Simulation summary

scalar-relativistic LDA predicts that an isolated C⁰–Re⁰ atom pair (lowest-energy state found, classical scattering from the repulsive branch, as a function of c.m. collision energy) (remark: not checked against measurements) has a cross section for momentum transfer at an energy of 100 eV of 2.54 Å², a cross section for momentum transfer at an energy of 300 eV of 1.57 Å², a cross section for momentum transfer at an energy of 1000 eV of 0.790 Å² and a cross section for momentum transfer at an energy of 3000 eV of 0.372 Å².
scalar-relativistic r2SCAN predicts that an isolated Zn⁰–Re⁰ atom pair (lowest-energy state found, classical scattering from the repulsive branch, as a function of c.m. collision energy) (remark: not checked against measurements) has a cross section for momentum transfer at an energy of 100 eV of 4.40 Å², a cross section for momentum transfer at an energy of 300 eV of 2.82 Å², a cross section for momentum transfer at an energy of 1000 eV of 1.62 Å² and a cross section for momentum transfer at an energy of 3000 eV of 0.916 Å².
scalar-relativistic Hartree-Fock gives an isolated Rb⁰–Te⁰ atom pair (lowest-energy state found, classical scattering from the repulsive branch, as a function of c.m. collision energy) (remark: not checked against measurements) a cross section for momentum transfer at an energy of 100 eV of 5.75 Å², a cross section for momentum transfer at an energy of 300 eV of 3.46 Å², a cross section for momentum transfer at an energy of 1000 eV of 1.87 Å² and a cross section for momentum transfer at an energy of 3000 eV of 0.975 Å².
scalar-relativistic r2SCAN predicts that an isolated Ca⁰–Cs⁰ atom pair (lowest-energy state found, classical scattering from the repulsive branch, as a function of c.m. collision energy) (remark: not checked against measurements) has a cross section for momentum transfer at an energy of 100 eV of 5.24 Å², a cross section for momentum transfer at an energy of 300 eV of 3.03 Å², a cross section for momentum transfer at an energy of 1000 eV of 1.49 Å² and a cross section for momentum transfer at an energy of 3000 eV of 0.737 Å².
scalar-relativistic PBE0 gives an isolated Al⁰–Zn⁰ atom pair (lowest-energy state found, classical scattering from the repulsive branch, as a function of c.m. collision energy) (remark: not checked against measurements) a cross section for momentum transfer at an energy of 100 eV of 2.94 Å², a cross section for momentum transfer at an energy of 300 eV of 1.75 Å², a cross section for momentum transfer at an energy of 1000 eV of 0.862 Å² and a cross section for momentum transfer at an energy of 3000 eV of 0.398 Å².
scalar-relativistic Hartree-Fock gives an isolated pair of neutral Pd and Te atoms (lowest electronic state found, classical scattering by the repulsive part of the potential, by centre-of-mass energy) (remark: not checked against measurements) a cross section for momentum transfer at an energy of 100 eV of 5.40 Å², a cross section for momentum transfer at an energy of 300 eV of 3.55 Å², a cross section for momentum transfer at an energy of 1000 eV of 1.99 Å² and a cross section for momentum transfer at an energy of 3000 eV of 1.09 Å².
scalar-relativistic PBE0 predicts that an isolated Mn⁰–Xe⁰ atom pair (lowest-energy state found, classical scattering from the repulsive branch, as a function of c.m. collision energy) (remark: not checked against measurements) has a cross section for momentum transfer at an energy of 100 eV of 4.66 Å², a cross section for momentum transfer at an energy of 300 eV of 2.86 Å², a cross section for momentum transfer at an energy of 1000 eV of 1.51 Å² and a cross section for momentum transfer at an energy of 3000 eV of 0.790 Å².
scalar-relativistic r2SCAN predicts that an isolated Ca⁰–Au⁰ atom pair (lowest-energy state found, classical scattering from the repulsive branch, as a function of c.m. collision energy) (remark: not checked against measurements) has a cross section for momentum transfer at an energy of 100 eV of 4.39 Å², a cross section for momentum transfer at an energy of 300 eV of 2.77 Å², a cross section for momentum transfer at an energy of 1000 eV of 1.54 Å² and a cross section for momentum transfer at an energy of 3000 eV of 0.812 Å².
scalar-relativistic r2SCAN predicts that an isolated O⁰–Co⁰ atom pair (lowest-energy state found, classical scattering from the repulsive branch, as a function of c.m. collision energy) (remark: not checked against measurements) has a cross section for momentum transfer at an energy of 100 eV of 1.97 Å², a cross section for momentum transfer at an energy of 300 eV of 1.16 Å², a cross section for momentum transfer at an energy of 1000 eV of 0.588 Å² and a cross section for momentum transfer at an energy of 3000 eV of 0.258 Å².
scalar-relativistic ωB97M-V predicts that an isolated pair of neutral Br and Cs atoms (lowest electronic state found, classical scattering by the repulsive part of the potential, by centre-of-mass energy) (remark: not checked against measurements) has a cross section for momentum transfer at an energy of 100 eV of 5.74 Å², a cross section for momentum transfer at an energy of 300 eV of 3.45 Å², a cross section for momentum transfer at an energy of 1000 eV of 1.84 Å² and a cross section for momentum transfer at an energy of 3000 eV of 0.959 Å².
scalar-relativistic LDA predicts that an isolated Al⁰–Pb⁰ atom pair (lowest-energy state found, classical scattering from the repulsive branch, as a function of c.m. collision energy) (remark: not checked against measurements) has a cross section for momentum transfer at an energy of 100 eV of 4.14 Å², a cross section for momentum transfer at an energy of 300 eV of 2.55 Å², a cross section for momentum transfer at an energy of 1000 eV of 1.33 Å² and a cross section for momentum transfer at an energy of 3000 eV of 0.665 Å².
scalar-relativistic ωB97M-V gives an isolated Ru⁰–Os⁰ atom pair (lowest-energy state found, classical scattering from the repulsive branch, as a function of c.m. collision energy) (remark: not checked against measurements) a cross section for momentum transfer at an energy of 100 eV of 4.77 Å², a cross section for momentum transfer at an energy of 300 eV of 3.28 Å², a cross section for momentum transfer at an energy of 1000 eV of 1.98 Å² and a cross section for momentum transfer at an energy of 3000 eV of 1.12 Å².
scalar-relativistic LDA predicts that an isolated pair of neutral N and Cr atoms (lowest electronic state found, classical scattering by the repulsive part of the potential, by centre-of-mass energy) (remark: not checked against measurements) has a cross section for momentum transfer at an energy of 100 eV of 1.85 Å², a cross section for momentum transfer at an energy of 300 eV of 1.12 Å², a cross section for momentum transfer at an energy of 1000 eV of 0.532 Å² and a cross section for momentum transfer at an energy of 3000 eV of 0.218 Å².
scalar-relativistic PBE0 predicts that an isolated Ag⁰–Ir⁰ atom pair (lowest-energy state found, classical scattering from the repulsive branch, as a function of c.m. collision energy) (remark: not checked against measurements) has a cross section for momentum transfer at an energy of 100 eV of 5.30 Å², a cross section for momentum transfer at an energy of 300 eV of 3.48 Å², a cross section for momentum transfer at an energy of 1000 eV of 2.05 Å² and a cross section for momentum transfer at an energy of 3000 eV of 1.17 Å².
scalar-relativistic LDA gives an isolated pair of neutral H and Nb atoms (lowest electronic state found, classical scattering by the repulsive part of the potential, by centre-of-mass energy) (remark: not checked against measurements) a cross section for momentum transfer at an energy of 100 eV of 1.09 Å², a cross section for momentum transfer at an energy of 300 eV of 0.505 Å², a cross section for momentum transfer at an energy of 1000 eV of 0.168 Å² and a cross section for momentum transfer at an energy of 3000 eV of 0.0531 Å².
scalar-relativistic MP2 gives an isolated pair of neutral Fe and Ir atoms (lowest electronic state found, classical scattering by the repulsive part of the potential, by centre-of-mass energy) (remark: not checked against measurements; far from CCSD(T), as second order isn't enough) a cross section for momentum transfer at an energy of 100 eV of 3.97 Å².
scalar-relativistic CCSD(T) predicts that an isolated pair of neutral Pd and Ir atoms (lowest electronic state found, classical scattering by the repulsive part of the potential, by centre-of-mass energy) (remark: not checked against measurements) has a cross section for momentum transfer at an energy of 100 eV of 5.09 Å².
scalar-relativistic LDA predicts that an isolated Ru⁰–I⁰ atom pair (lowest-energy state found, classical scattering from the repulsive branch, as a function of c.m. collision energy) (remark: not checked against measurements) has a cross section for momentum transfer at an energy of 100 eV of 5.35 Å², a cross section for momentum transfer at an energy of 300 eV of 3.49 Å², a cross section for momentum transfer at an energy of 1000 eV of 1.95 Å² and a cross section for momentum transfer at an energy of 3000 eV of 1.06 Å².
scalar-relativistic LDA predicts that an isolated pair of neutral Cr and Ru atoms (lowest electronic state found, classical scattering by the repulsive part of the potential, by centre-of-mass energy) (remark: not checked against measurements) has a cross section for momentum transfer at an energy of 100 eV of 3.52 Å², a cross section for momentum transfer at an energy of 300 eV of 2.33 Å², a cross section for momentum transfer at an energy of 1000 eV of 1.35 Å² and a cross section for momentum transfer at an energy of 3000 eV of 0.706 Å².
scalar-relativistic PBE0 predicts that an isolated La⁰–Hf⁰ atom pair (lowest-energy state found, classical scattering from the repulsive branch, as a function of c.m. collision energy) (remark: not checked against measurements) has a cross section for momentum transfer at an energy of 100 eV of 5.63 Å², a cross section for momentum transfer at an energy of 300 eV of 3.68 Å², a cross section for momentum transfer at an energy of 1000 eV of 2.12 Å² and a cross section for momentum transfer at an energy of 3000 eV of 1.20 Å².
scalar-relativistic r2SCAN gives an isolated V⁰–Ba⁰ atom pair (lowest-energy state found, classical scattering from the repulsive branch, as a function of c.m. collision energy) (remark: not checked against measurements) a cross section for momentum transfer at an energy of 100 eV of 4.58 Å², a cross section for momentum transfer at an energy of 300 eV of 2.83 Å², a cross section for momentum transfer at an energy of 1000 eV of 1.48 Å² and a cross section for momentum transfer at an energy of 3000 eV of 0.774 Å².
scalar-relativistic r2SCAN predicts that an isolated pair of neutral Zn and Rh atoms (lowest electronic state found, classical scattering by the repulsive part of the potential, by centre-of-mass energy) (remark: not checked against measurements) has a cross section for momentum transfer at an energy of 100 eV of 4.14 Å², a cross section for momentum transfer at an energy of 300 eV of 2.61 Å², a cross section for momentum transfer at an energy of 1000 eV of 1.43 Å² and a cross section for momentum transfer at an energy of 3000 eV of 0.785 Å².
scalar-relativistic PBE0 predicts that an isolated N⁰–Ta⁰ atom pair (lowest-energy state found, classical scattering from the repulsive branch, as a function of c.m. collision energy) (remark: not checked against measurements) has a cross section for momentum transfer at an energy of 100 eV of 2.63 Å², a cross section for momentum transfer at an energy of 300 eV of 1.65 Å², a cross section for momentum transfer at an energy of 1000 eV of 0.849 Å² and a cross section for momentum transfer at an energy of 3000 eV of 0.406 Å².
scalar-relativistic ωB97M-V gives an isolated Co⁰–Au⁰ atom pair (lowest-energy state found, classical scattering from the repulsive branch, as a function of c.m. collision energy) (remark: not checked against measurements) a cross section for momentum transfer at an energy of 100 eV of 4.43 Å², a cross section for momentum transfer at an energy of 300 eV of 2.82 Å², a cross section for momentum transfer at an energy of 1000 eV of 1.61 Å² and a cross section for momentum transfer at an energy of 3000 eV of 0.905 Å².